H loss from adsorbed CH₂C(CH₂)NH₂ to give CH₂C(CH)NH₂* and H* on β-Mo₂N(001) with Mo/N termination by RPBE//rev-vdW-DF2 (remark: not checked against measurements; the program warned about an electronic state) → reaction energy for separately adsorbed reactants and products -0.13 eV
reaction Mo(CH3C(CH2)(CH3)N)((CH3)3CN)(N(CH3)2)2* → Mo((CH3)3CN)(N(CH3)2)2* + CH3C(CH2)(CH3)N* on Mo(111) by r²SCAN+rVV10//rev-vdW-DF2 (remark: this method puts whole depositions too far uphill) → reaction energy for separately adsorbed reactants and products -1.55 eV
dissociation of adsorbed N₂O into adsorbed NO and N on Ru(0001) at an EtCp precoverage of 1.9 nm⁻², cell cross-section 1.59 nm^2 by r²SCAN+rVV10//rev-vdW-DF2 (remark: not checked against measurements) → reaction energy for separately adsorbed reactants and products -1.84 eV
the reaction Ni(CH3CH(CH3)NCHCNCH(CH3)CH3)(iPr-dad)* → Ni(iPr-dad)* + CH3CH(CH3)NCHCNCH(CH3)CH3* on Si-terminated NiSi2(111), iPr-dad: 1,4-diisopropyl-1,4-diazabutadiene by RPBE//rev-vdW-DF2 (remark: this method puts whole depositions too far uphill) → reaction energy for separately adsorbed reactants and products -0.76 eV
Ta(CH₃)₃Cl* dissociation into Ta(CH₃)₂Cl* + CH₃* on the nitrogen-terminated (10-11) surface of ε-TaN by RPBE//rev-vdW-DF2 (remark: this method puts whole depositions too far uphill) → reaction energy for separately adsorbed reactants and products -0.50 eV
clean TiN(100) surface, reaction MoOCl4 → MoOCl3* + Cl* at a full inhibitor layer of pyridine (bound by pyridine → C5H4N* + ½ H2; 4.5 per nm²), less one molecule per cell,, simulation cell cross-section 1.78 nm² by rev-vdW-DF2//r²SCAN+rVV10 (remark: not checked against measurements) → reaction energy from the separated reactants to the adsorbed products -2.09 eV
CH₃CH(a) → CH₃(a) + CH(a) on the Si-terminated (111) surface of TiSi₂ with the C54 structure by RPBE//rev-vdW-DF2 (remark: not checked against measurements) → reaction energy for separately adsorbed reactants and products -0.02 eV
CHC* dissociation into CH* and C* on the Al/Rh-terminated RhAl(110) surface by RPBE//rev-vdW-DF2 (remark: not checked against measurements) → reaction energy for separately adsorbed reactants and products 1.73 eV
Co(PF₃)₃* → Co(PF₃)₂* + PF₃* on Al/Co-terminated CoAl(110) by RPBE//rev-vdW-DF2 (remark: this method puts whole depositions too far uphill) → reaction energy for separately adsorbed reactants and products -0.76 eV
C₂H₆* → C₂H₅* + H* on Rh(211) by optB88-vdW//rev-vdW-DF2 (remark: not checked against measurements) → reaction energy for separately adsorbed reactants and products -0.21 eV
reaction Ir(EtCp)(chd)* + H* → Ir(chd)* + EtCpH* on Ir(111), EtCpH: 1-ethylcyclopentadiene, chd: 1,3-cyclohexadiene by r²SCAN+rVV10//rev-vdW-DF2 (remark: this method puts whole depositions too far uphill) → reaction energy for separately adsorbed reactants and products -2.63 eV
aluminum–ligand bond scission Al(CH₃CH(CH₂)CH₃)F₂* → AlF₂* + CH₃CH(CH₂)CH₃* on Al/Ni-terminated NiAl(110) by RPBE//rev-vdW-DF2 (remark: this method puts whole depositions too far uphill) → reaction energy for separately adsorbed reactants and products 0.76 eV